RPBE//rev-vdW-DF2 gives cyclo[C(CH(CH2)(CH3))CHCC(CH3)(O)CHCH] adsorbed on Ru(10-15) (remark: the same calculation in rev-vdW-DF2 missed its lab check) a formation energy relative to CH4(g), H2O(g) and H2(g) of 11.50 eV.

hybrid DFT (HSE06) gives an O vacancy holding one H in amorphous In-Ga-Zn oxide (In:Ga:Zn = 1:1:4) (mean over 3 sites with 1 In + 3 Zn around the site, Fermi level at the conduction band minimum, against ½O2 and ½H2) (remark: a learned potential made the glass; not checked against measurements; some of its traps are shallow in r2SCAN, and may ionise in a larger cell) a formation energy in charge state -1 of 4.45 eV.